First-principles data

ZnO(0001) (wurtzite, hydroxylated, 5.6 bridging OH/nm²), C atom (in C2H6Ga; bonded to 3 H and Ga; one of 2 alike) of reacted GaMe3 (split into C2H6Ga (on O) and CH3 (on Zn)), adsorbed at an areal density of 0.92/nm²
functional: PBEsol ΔSCF on r2SCAN+rVV10 geometries
remark: its lab check passed, but had no case like this; the slab has an unscreened polarization field; the slab's own field lowers the top's lines by roughly 0.2 eV against the substrate's; other products may be lower
C 1s core-level binding energy (CLBE, from the surface's pre-adsorption vacuum level, aligned to one measured peak): 287.37 eV

AlN(0001), with NH2 on three in four of the top Al atoms and NH3 on the rest, reaction N-H* + MoOF4 → N-MoOF3* + HF, 1.00 nm² cell
functional: optB88-vdW//r2SCAN+rVV10
remark: r2SCAN+rVV10 missed its lab check on barriers; an unconfirmed saddle; includes a surface proton's move; other bonds change too; the polar slab has an unscreened field; the saddle may be that of another motion
activation energy E_a referenced to the adsorbed state: 0.67 eV

vacuum-separated Hf0.5Zr0.5O2 (010) slab containing 6 cation planes and constructed from the non-centrosymmetric orthorhombic structure (space group Pca2_1), c as the polar axis, Hf layers alternating with Zr layers, each surface carrying 2 adsorbed H2O per 27 Å²
functional: r2SCAN+rVV10
remark: not checked against measurements
ΔE vs. bulk m-phase (P21/c) and free H2O at 0 K: 12.5 meV per cation
ΔE_bulk of the parent phase relative to the m-phase (P21/c): 38.7 meV per cation

wurtzite GaN (P63mc), substitutional fluorine impurity at the nitrogen site adjacent to a substitutional aluminum impurity at the gallium site, global-minimum configuration found for each charge state
functional: HSE06
remark: it may have changed its form; not checked against measurements
strain-induced shift in formation energy under -2% in-plane biaxial strain on (001), charge state q = 0: -194 meV